compound  symmetry  system  functional  result
Ge<sub>2</sub>Si<sub>2</sub>Zr<sub>5</sub>  Cmce  -  r2SCAN  E<sub>f</sub> -0.91 eV per atom
AlRhRuSi  F-43m  -  r2SCAN  CIE L* 71; redness (a*) 2; CIELAB b* 0.00; chroma (C*<sub>ab</sub>) 2
Se<sub>6</sub>TeTi<sub>2</sub>  C2/m  -  r2SCAN+rVV10  Fermi-level DOS including spin-orbit effects 0.017 per eV per atom
AgGaTe3  C2/c  -  r2SCAN+rVV10  EFG tensor eigenvalue V<sub>zz</sub> for Ag -11.4 ×10²¹ V/m²; electric field gradient asymmetry η at the silver nucleus 0.16
BaTi8S16  P-3m1  -  r2SCAN+rVV10  ω<sub>p</sub> 2.03 eV; RMS Fermi velocity 2.76 ×10⁵ m/s; ρλ 34.4 ×10⁻¹⁶ Ω m²; minimum plasma energy ħω_p 0.17 eV; ω<sub>p</sub>,max 2.49 eV; product of resistivity and electron mean free path along the most favourable axis 23.0 ×10⁻¹⁶ Ω m²
Ta<sub>14</sub>TiW  Cmmm  -  r2SCAN  closest Ta–W contact distance 2.78 Å; closest Ti–Ta contact distance 2.83 Å; shortest Ta–Ta distance 2.84 Å
Br<sub>10</sub>Mo<sub>3</sub>Se<sub>7</sub>Te<sub>2</sub>  P-1  -  r2SCAN+rVV10 shifted to the HSE06 gap  index of refraction at 589 nm for light polarized 29° from the c-axis 2.70; refractive index at 589 nm in a direction 47° from the a axis 2.78; refractive index at 589 nm in a direction 46° from the a axis 2.84
Pb8Zr5Ti3O24  Pm  -  r2SCAN  E<sub>f</sub> -2.63 eV per atom
Si<sub>2</sub>Te<sub>2</sub>Y<sub>5</sub>  Cmce  -  r2SCAN+rVV10  electronic DOS at the Fermi energy 0.62 per eV per atom
Ba<sub>3</sub>Mn<sub>2</sub>O<sub>9</sub>Ti  P6<sub>3</sub>/mmc  -  r2SCAN+U shifted to the HSE06 gap  refractive index at 589 nm (E ⊥ c) 2.39; refractive index n in the crystallographic c direction at λ = 589 nm 2.48
Sc10As3Se3  P-62m  -  r2SCAN  average Sc Bader charge 1.19 e; average As Bader charge -2.18 e; average Se Bader charge -1.78 e
Sr2Rh4GaSb3  P-4m2  -  r2SCAN  ħω_p (intraband, unscreened) 3.52 eV; minimum unscreened ħω_p over polarizations 2.88 eV; ħω of the lowest plasmon 13.57 eV; plasmonic quality factor −ε<sub>1</sub>/ε<sub>2</sub> at 633 nm 0.27; fraction of incident sunlight absorbed by an opaque specimen 41 %; visible light transmittance of a 10 nm film 37 %
C<sub>13</sub>H<sub>14</sub>N<sub>3</sub>O<sub>4</sub>P  C2  -  r2SCAN+rVV10  volume per atom 9.1 Å^3/atom
Ta4Ru5Al  P4/mmm  -  r2SCAN  spin contribution to the total magnetic moment with SOC 0.71 μB per formula unit
PdAuSb  I4mm  121Sb Mössbauer spectrum  r2SCAN  Sb Mössbauer shift δ (w.r.t. InSb) -2.14 mm/s; Mössbauer quadrupole coupling of antimony 4.37 mm/s; EFG tensor eigenvalue V<sub>zz</sub> for Sb -9.96 ×10²¹ V/m²; electric field gradient asymmetry η at the antimony nucleus 0.00
Ge<sub>4</sub>La<sub>2</sub>Pd<sub>3</sub>Sn  P-4m2  -  r2SCAN  volume per atom 20.5 Å^3/atom
Br<sub>6</sub>FLi<sub>4</sub>Mn  F-43m  -  r2SCAN+U+rVV10  volume per atom 25.1 Å^3/atom
AgLaNiSi<sub>2</sub>  P4/nmm  -  r2SCAN  calculated band gap E<sub>g</sub> 0.00 eV
Au<sub>2</sub>Cs<sub>3</sub>O<sub>4</sub>  C2  -  r2SCAN with spin–orbit coupling  SOC-corrected r2SCAN band gap 1.64 eV
AsP<sub>4</sub>S<sub>3</sub>Y<sub>8</sub>  R-3m  -  r2SCAN  bulk modulus 91 GPa
poitevinite (CuSO<sub>4</sub>·H<sub>2</sub>O)  -  -  r2SCAN+U  per-atom electron population of the occupied O(2p) states 5.0; barycentre of the filled part of the O 2p band referenced to the valence band edge E<sub>v</sub> -3.41 eV
Ba2Pt4Ga3Sb  P-4m2  -  r2SCAN  EFG tensor eigenvalue V<sub>zz</sub> for Ba 1.43 ×10²¹ V/m²; electric field gradient asymmetry η at the barium nucleus 0.18; Ba quadrupolar coupling magnitude 8.15 MHz; maximum barium nuclear quadrupole resonance (NQR) frequency 4.10 MHz; EFG tensor eigenvalue V<sub>zz</sub> for Sb -12.5 ×10²¹ V/m²; electric field gradient asymmetry η at the antimony nucleus 0.00
Mo<sub>3</sub>Sb<sub>2</sub>Ti<sub>3</sub>  R32  -  r2SCAN  reflectance at 450 nm 60 %; reflectance at 550 nm 59 %; reflectance at 633 nm 59 %; reflectance at 650 nm 58 %
Au<sub>2</sub>PdSb<sub>4</sub>  C2/m  -  r2SCAN  stiffness coefficient c<sub>11</sub> 102 GPa; stiffness coefficient c<sub>12</sub> 68.1 GPa; stiffness coefficient c<sub>13</sub> 67.5 GPa; stiffness coefficient c<sub>22</sub> 128 GPa; stiffness coefficient c<sub>23</sub> 71.5 GPa; stiffness coefficient c<sub>33</sub> 113 GPa
ordered Hf<sub>0.5</sub>Ti<sub>0.5</sub>Zn<sub>2</sub>  Pmmm  -  r2SCAN  Ti spin moment magnitude (with SOC) 0.64 μB
Sr5Ge2P6  Pbam  -  r2SCAN+rVV10  hole mass parallel to the c-axis 0.21 m_e; hole effective mass along [010] 3.0 m_e; a-axis hole effective mass 8.3 m_e
Ge<sub>3</sub>La<sub>2</sub>MnNi<sub>4</sub>  P-4m2  -  r2SCAN  rigidity modulus 42.6 GPa; Young's modulus of elasticity 114 GPa; Poisson's ratio 0.34; ρ 7.63 g cm⁻³; B 115 GPa; universal anisotropy 0.56
Ca2La3Ni2  C2/m  -  r2SCAN  reflectance dip wavelength 400 nm; R<sub>min</sub> at the reflectivity dip 46 %
diiridium phosphide  Fm-3m  -  r2SCAN  reflectance dip wavelength 600 nm; R<sub>min</sub> at the reflectivity dip 28 %
C<sub>8</sub>H<sub>18</sub>N<sub>2</sub>O<sub>12</sub>Se<sub>2</sub>V<sub>2</sub>  P-1  -  r2SCAN+U+rVV10  Pugh's ductility index (B/G) 2.93; longitudinal elastic wave velocity (v<sub>l</sub>) 3.96 km s⁻¹; v<sub>t</sub> 1.92 km s⁻¹; average sound velocity 2.15 km s⁻¹; Θ<sub>D</sub> 298 K; minimal lattice thermal conductivity (k<sub>min</sub>) 0.94 W m-1 K-1
Fr2MnF6  Fm-3m  -  r2SCAN+U  formation energy relative to the convex hull 0.0 meV/atom; ρ 5.33 g cm⁻³; energy of formation including the spin-orbit interaction -2.914 eV per atom
Ce<sub>3</sub>PuSe<sub>8</sub>Tl<sub>4</sub>  R-3m  -  r2SCAN+rVV10  Ce spin moment magnitude (with SOC) 1.00 μB; Pu spin moment magnitude (with SOC) 4.67 μB; spin contribution to the total magnetic moment with SOC 7.83 μB per formula unit